Calculated properties

compound	system	functional	remark	Ru-C distance in the transition state (breaking bond) [Å]	magnitude of the transition state's imaginary frequency (rigid slab) [cm-1]	net Bader charge on the adsorbate in the transition state [e]	zero-point correction to the forward barrier [eV]
reaction Ru(cymene)(tmm)* → Ru(cymene)* + tmm* on Ru(0001) precovered with 5.0 H per nm²	1.59 nm² cell, cymene: p-cymene, tmm: trimethylenemethane	rev-vdW-DF2	the search may have missed a lower arrangement of the layer; DFT didn't follow the whole path	2.16	235	0.12	-0.14